DFT results

## GaAs, tungsten in an interstitial position, charge +3, spin 3/2, about Td symmetry, nucleus: Ga with 4 As at 2.43 to 2.51 Å, 4.73 Å from the atom with the most spin, mean of 12 alike
DD-PBE0 on HSE06 geometries results
integrated spin magnetization in the atom's Voronoi volume: 0.006 electrons

## 4H-SiC, cadmium at the silicon position, 4H polytype, charge 0, spin 1, on the hexagonal site of Si, about Cs symmetry, nucleus: Cd with 4 C at 2.11 to 2.20 Å, part of the defect, 2.18 Å from the atom with the most spin
r2SCAN on HSE06 geometries results
integrated spin magnetization in the atom's Voronoi volume: 0.149 electrons

## baddeleyite-type HfO2, complex formed by hydrogen in an interstitial position and tantalum at the hafnium position, charge +1, spin 1/2, about C1 symmetry, nucleus: Hf with 7 O at 2.04 to 2.24 Å, 3.41 Å from the atom with the most spin
DD-PBE0 on HSE06 geometries results
remark: this charge is never the stable one
integrated spin magnetization in the atom's Voronoi volume: 0.004 electrons

## AlN, complex formed by zirconium at the aluminum position and yttrium at the aluminum position, charge 0, spin 1/2, about Cs symmetry, nucleus: Y with 5 N at 2.16 to 2.93 Å, part of the defect, 3.15 Å from the atom with the most spin
HSE results
integrated spin magnetization in the atom's Voronoi volume: 0.096 electrons
s-projected spin magnetization within the atom's PAW sphere: 0.001 electrons
N_p↑ − N_p↓ in the atom's PAW sphere: 0.017 electrons
d-orbital spin population in the atom's PAW sphere: 0.082 electrons
f component of the site's PAW-sphere spin magnetisation: 0.005 electrons

## HfZrO4 (space group Pc, monoclinic), complex formed by tungsten at the hafnium position and nitrogen at the oxygen position, polar orthorhombic phase, Hf and Zr in alternate (001) planes, charge 0, spin 1/2, on the O site with 2 Hf and 1 Zr at a mean 2.11 Å, about C1 symmetry, nucleus: Hf with 7 O at 2.02 to 2.31 Å, 3.77 Å from the atom with the most spin
PBEsol on HSE06 geometries results
integrated spin magnetization in the atom's Voronoi volume: 0.005 electrons

## diamond-cubic Ge (space group Fd-3m), vacancy of Ge next to interstitial F, at the measured lattice, charge -1, spin 1, about Cs symmetry, nucleus: Ge with 4 Ge at 2.45 Å, 2.45 Å from the atom with the most spin, mean of 2 alike
HSE results
remark: the ground state is unsure; probably depends on the cell's size
integrated spin magnetization in the atom's Voronoi volume: 0.049 electrons
s-projected spin magnetization within the atom's PAW sphere: 0.003 electrons
N_p↑ − N_p↓ in the atom's PAW sphere: 0.019 electrons
d-orbital spin population in the atom's PAW sphere: 0.003 electrons

## monoclinic ZrO2 (space group P21/c), Os on Zr's site, charge -3, spin 1/2, about C1 symmetry, nucleus: Zr with 7 O at 2.05 to 2.36 Å, 3.65 Å from the atom with the most spin
r2SCAN on HSE06 geometries results
remark: this charge is never the stable one
integrated spin magnetization in the atom's Voronoi volume: 0.005 electrons

## tetragonal SrTiO3, osmium at the titanium position, charge -1, spin 1/2, about C4h symmetry, nucleus: Ti with 6 O at 1.85 to 2.02 Å, 3.87 Å from the atom with the most spin, mean of 2 alike
PBEsol on HSE06 geometries results
remark: some of the distortion may be the host's own
integrated spin magnetization in the atom's Voronoi volume: -0.015 electrons

## rutile SnO2 (space group P42/mnm), F on O's site next to Zn on Sn's site, charge 0, spin 1/2, about Cs symmetry, nucleus: Sn with 6 O at 2.01 to 2.08 Å, 4.71 Å from the atom with the most spin
DD-PBE0 on HSE06 geometries results
integrated spin magnetization in the atom's Voronoi volume: 0.000 electrons

## zinc-blende SiGe (space group F-43m, cubic), manganese at the silicon position, an ordered alloy, charge -1, spin 2, about Cs symmetry, nucleus: Ge with 3 Si at 2.37 to 2.38 Å and 1 Mn at 2.46 Å, 2.46 Å from the atom with the most spin
PBEsol on HSE06 geometries results
remark: may be spin-contaminated
integrated spin magnetization in the atom's Voronoi volume: 0.044 electrons

## Si, complex formed by a tin substitutional and a sulfur substitutional, charge +1, spin 1/2, about C3v symmetry, nucleus: Sn with 3 Si at 2.53 Å and 1 S at 2.65 Å, part of the defect, 4.03 Å from the atom with the most spin
DD-PBE0 on HSE06 geometries results
remark: probably depends on the cell's size
integrated spin magnetization in the atom's Voronoi volume: 0.063 electrons

## zinc-blende GaP (space group F-43m), Cd on Ga's site next to Cd on Ga's site, charge -1, spin 1/2, about C2v symmetry, nucleus: P with 2 Ga at 2.30 Å and 2 Cd at 2.52 Å, with the most spin
HSE results
integrated spin magnetization in the atom's Voronoi volume: 0.345 electrons
s-projected spin magnetization within the atom's PAW sphere: 0.007 electrons
N_p↑ − N_p↓ in the atom's PAW sphere: 0.198 electrons